DFT results

formula & space group & theory & remark & magnetic moment [μB/atom] \\
\hline
CuTe & P4/nmm & r2SCAN+D4 & - & 0.00 \\
bismuth molybdenum oxide Bi7Mo7O30 & No. 146 & r2SCAN+U & the magnetic order is undecided & 0.07 \\
Cu5ZnTi4Ta4O24 & No. 16 & r2SCAN+U & - & 0.03 \\
Ca2Ti3O8 & R-3m & PBE0 & - & 0.00 \\